Computed values

According to HSE06 hybrid DFT, a (111) slab of CaRuO$_4$ (#60) (terminated by a half-occupied layer of O over O, a half-occupied layer of O and 2 O, from the bulk band edges) has a valence band maximum below the vacuum level of 7.30 eV.